Computed values

According to r2SCAN, HfO₂, tetragonal, S.G. P42/nmc, cation sites 12.5% Sc and 6.25% Mo (zero pressure, one Hf₂₆Sc₄Mo₂O₆₄ SQS) (remark: the same calculation in r2SCAN+rVV10 missed its lab check; the tetragonal cell is distorted, and is tetragonal only on average) has a mean static permittivity (at fixed strain) of 32.9, a lowest principal static permittivity (at fixed strain) of 22.1, a middle principal static permittivity (at fixed strain) of 35.0 and a highest principal static permittivity (at fixed strain) of 41.6.

At the HSE06 ΔSCF on r²SCAN+rVV10 geometries level, a C atom (in C12H33N4Zr; bonded to 2 H, N and C; one of 4 alike) of reacted Zr(NEtMe)4 (turned into C12H33N4Zr (with H from the slab, on Ga and O)) on amorphous InGaZnO₄ bearing 6.9 OH groups per square nanometer (areal coverage of 0.43 per square nanometer) (remark: its lab check passed, but had no case like this; one small patch, and a learned potential made the glass; the surface is metastable, as it has a lower form; other products may be lower) shows a core-level C 1s binding energy (from the vacuum level of the adsorbate-free surface, calibrated to one measured line) of 290.32 eV.

According to HSE06 on r²SCAN geometries, an In atom (bonded to 5 O; 3.27 Å from the defect) at an O vacancy holding one H (charge +1; as H on metal; the missing O was bonded to 1 In and 2 Ga; nearest metals Ga at 1.8 Å, In at 2.3 Å, Zn at 2.8 Å, Zn at 2.8 Å and Zn at 3.1 Å) in amorphous In-Ga-Zn-O (In:Ga:Zn = 1:2:1) (remark: such values missed their lab check, which had only other elements; a learned potential made the glass) has a quadrupole coupling C_Q of ¹¹⁵In of -291 MHz.

According to PBEsol on r²SCAN+rVV10 geometries, a vacuum-separated ZrO₂ (101) slab containing 4 cation planes and constructed from the non-centrosymmetric orthorhombic structure (space group Pca2_1) (polar direction c, 37 Å² surface cell with 1 H⁺ attached to the negative face and 1 OH⁻ to the positive face) (remark: not checked against measurements; the bare film is only metastable) has an energy change from the bare film (per pair of charges put on the faces, taking up H2O, negative if favorable) of -2.308 eV.

According to PBEsol on r²SCAN geometries, an W atom inserted into amorphous MoN (optimized from starting points in the largest free-volume pockets, avg. over sites) (remark: not checked against measurements; a learned potential made the glass) has a solution energy (against bulk W) of 0.31 eV.

According to HISS, a missing Si atom near the Al₂O₃/4H-SiC(0001) interface (3.3 Å into 4H-SiC from interface 1 (Si face, (0001), 4H-SiC/Al₂O₃), site bonded to 4 C) (remark: one site in one model; shallow levels aren't counted; the defect moves or rebonds away from this site) has a stable charge with the Fermi level at the VBM of 4H-SiC of 2 e and a stable charge with the Fermi level at the CBM of 4H-SiC of -3 e.

At the RPBE at r²SCAN's lattice level, the (Hf_{Al}–Hᵢ) defect complex in wurtzite AlN (P6₃mc) (charge 0, Cs symmetry, local vibrational mode: the highest of 3, mainly a stretch of Hf-H) shows a harmonic wavenumber of 1831 cm-1.

At the optB86b-vdW on r²SCAN geometries level, the Ta_{Mo} defect in Mo₃Si (Pm-3n) (chemical potentials bounded by the elemental phases or spontaneous vacancy formation, competing compounds not considered) (remark: not checked against measurements) shows a solution energy (Mo-rich, Ta from bulk Ta) of -0.20 eV and a solution energy (Si-rich, Ta from bulk Ta) of -0.61 eV.

According to HSE06 on r²SCAN geometries, an O atom (bonded to 2 In and 2 Ga; 3.03 Å from the defect) at interstitial H (charge -1; as H on metal; nearest metals Ga at 1.6 Å, In at 2.1 Å, Ga at 2.8 Å, Ga at 2.8 Å and Ga at 2.8 Å) in amorphous In-Ga mixed oxide with a molar In-to-Ga ratio of 1:2 (remark: such values missed their lab check; a learned potential made the glass; usually not the lowest form at this charge) has a quadrupole coupling C_Q of ¹⁷O of -1.42 MHz.

According to DD-PBE0, O_i in a-Ga-Zn-O (Ga:Zn = 1:2) (site-averaged, Fermi level at the conduction band minimum (n-type limit), ½O₂ reference) (remark: a learned potential made the glass; not checked against measurements, and a related check on crystals missed) has a formation energy (charge 0) of 0.79 eV and a formation energy (charge -2) of -2.91 eV.

At the r2SCAN level, Si on Hf's site next to interstitial O in HfZrO4 (Pc) (polar orthorhombic phase, Hf and Zr in alternate (001) planes, charge +2, at a 4-fold site of O, C1 symmetry, local vibrational mode: the 4th highest of 5, mainly a stretch of O-Si) (remark: its lab check passed, but had no case like this) shows an isotope shift of the harmonic wavenumber (³⁰Si in place of ²⁸Si at the defect's Si) of -9.3 cm-1 and an isotope shift of the harmonic wavenumber (¹⁸O in place of ¹⁶O at an O 1.64 Å from the defect's Si) of -22.4 cm-1.

At the HSE06 level, H_i near the amorphous-SiO₂/β-Ga₂O₃(-201) heterointerface (5.2 Å into the β-Ga2O3 from interface 1, bonded to 1 O at charge +1, bonded to 1 Ga at charge -1) (remark: one site in one model; a metastable level; the H stays a proton, with its electrons on the stack's own atoms; this method missed its lab check) shows a transition level above valence band of β-Ga2O3 (0/-1) of 3.13 eV, a transition level below conduction band of β-Ga2O3 (0/-1) of 1.06 eV, a transition level above valence band of amorphous SiO2 (0/-1) of 3.96 eV and a transition level below conduction band of amorphous SiO2 (0/-1) of 3.52 eV.

According to PBEsol ΔSCF on r²SCAN+rVV10 geometries, an O atom (in a molecule with no bond to the surface; bonded to C and Si; one of 4 alike) of intact adsorbed Si(OEt)4 on hydroxylated alpha-phase Al₂O₃ (0001) with 15.3 × 10¹⁴ bridging OH groups per cm² (areal coverage of 0.73 per square nanometer) (remark: not checked against measurements) has a core-level O 1s binding-energy shift (relative to O bonded to C and Si in gaseous Si(OEt)4) of -0.57 eV.

At the r2SCAN level, the (Ge_{Ga}–Nᵢ) defect complex in wurtzite GaN (P6₃mc) (charge +1, C1 but nearly Cs symmetry, local vibrational mode: the highest of 4, mainly a stretch of N-N) shows a harmonic wavenumber of 1272 cm-1, a harmonic wavenumber (¹⁵N in place of ¹⁴N at the defect's N) of 1251 cm-1 and a harmonic wavenumber (¹⁵N in place of ¹⁴N at an N 1.34 Å from the defect's N) of 1251 cm-1.

At the PBE0-D3(BJ) on r²SCAN+rVV10 geometries level, the reaction B-O + HCl → B-Cl + H-O of one molecule with one B-O bond in borosilicate glass with an atomic ratio B:Si = 4:15 (modeled as Si₃₀B₈O₇₂) (at one 1.36 Å bond chosen for a low-energy saddle point, where the B under attack has 3 O neighbours and the leaving O has 1 B and 1 Si, its other bond lying at 138° to this one) (remark: the glass is a bond-switching model) shows a calculated gap of the cell at Γ (before the molecule comes) of 8.28 eV and a calculated gap of the cell at Γ (with the molecule beside it, before it reacts) of 8.20 eV.

At the r2SCAN level, a V_O carrying 2 extra F atoms near the SiO₂/GaN(1-100) heterointerface (0.7 angstroms inside the SiO₂ (amorphous) from interface 1) (remark: one site in one model; the same calculation in HSE06 missed its lab check) shows a transition level above valence band of GaN (+1/0) of 0.52 eV.